AlRhMo2 (P4/mmm) by PET-OMAD-S (machine-learned potential) → enthalpy of formation -0.2 eV per atom
Zn2RhScLa2 (I4/mmm) by HISS+SOC → calculated band gap 0.0 eV